Calculated properties

Q: What does HSE06, on the structure from r2SCAN give for MgNb2O6 (P-3)?
A: The electronic contribution to the relative permittivity at the HSE06 level is 4.20.

Task: estimate the HSE06, on the structure from r2SCAN+rVV10 result for cubic K2LiAlF6 (Fm-3m).
Answer: electronic contribution to the relative permittivity at the HSE06 level 2.01

Q: What does HSE06, on the structure from r2SCAN give for NaSbBr2F2 (Cmm2)?
A: The electronic contribution to the relative permittivity at the HSE06 level is 3.20.